[GAM] Fr2HCl (R-3m), (10-10) surface, 8.2 Å film: ionization potential = 2.82 eV
[SG4] PdWP2 (P63/mmc), As substituting for P, 1 in 16: density of states N(E) averaged over approximately E_F ± 0.4 eV = 0.298 states/eV per atom
[HSE] Ag₆RbCsTe₄ (C2/m): Debye temperature Θ_D from the average sound velocity = 100.0 K
[optB88-vdW] In₆Pt₄Ba(001) (I-42m), 10.0 Å thick layer (remark: doubtful: it includes the strain energy of another functional's geometry): γ_surf = 1.08 J/m2
[r²SCAN+rVV10] CuAg₄La₅(110) (P4/mmm), 10.4 Å thick layer: density of states N(E) averaged over approximately E_F ± 0.2 eV = 0.981 states/eV per atom
[r²SCAN] In3Al3P5As (P1), neutral P vacancy (site 2 of 5), 24-atom cell: mean radial displacement of the defect's first coordination shell (positive outward) = -0.126 Å, maximum host-atom displacement = 0.662 Å
[HSE] BeZnTe2 (Cm), Al substituting for Zn (site 2 of 2), 1 in 8 (remark: doubtful: it includes the strain energy of another functional's geometry): substitution energy E_sub = 1.86 eV
[r²SCAN] CaHf2Ni9 (R-3m), neutral Hf vacancy, 36-atom cell: density of states N(E) averaged over approximately E_F ± 0.4 eV = 0.871 states/eV per atom, spin polarisation near the Fermi level = -34.14 %, total magnetization of the cell = 6.132 μB, maximum site-projected spin moment = 0.395 μB